Simulation summary

## Zr2Zn in I4/mmm
r2SCAN+rVV10 results
cell volume per atom: 20.2 A^3/atom

## rock-salt CdS in Fm-3m, interstitial Ga
r²SCAN results
remark: may include the filling of a band, with the framework broken
binding energy (BE) of one additional Ga atom: -1.64 eV

## TcMn2C in Pnma, No. 62
r²SCAN results
ρ_calc: 8.18 g/cm^3
signed distance to the hull of all other phases (positive above): 86 meV/atom
atomisation energy per atom: 5.08 eV atom⁻¹
total density of states (TDOS) at EF: 0.44 per eV per atom

## Er2FeIr3(10-10) surface in P63/mmc, No. 194
r²SCAN results
surface energy γ: 2.13 J m⁻²

## Y2ScN3(10-12) surface in P-3m1, No. 164
the study of adsorption in HSE06+D4 (starting from r2SCAN+rVV10's structures) results
E_ads of CO (HSE06+D4): -1.66 eV

## Ta4Ni2N(111) surface in Fd-3m, No. 227
the study of adsorption in BEEF-vdW (on RPBE's structures) results
BEEF-vdW error estimate for E_ads(H): 0.06 eV

## Ta5Os in C2/m, No. 12
r²SCAN results
bulk modulus: 234 GPa

## Ta2Be3 in P-3m1
r²SCAN results
remark: the magnetic order is undecided
net magnetic moment μ: 0.05 Bohr magnetons per atom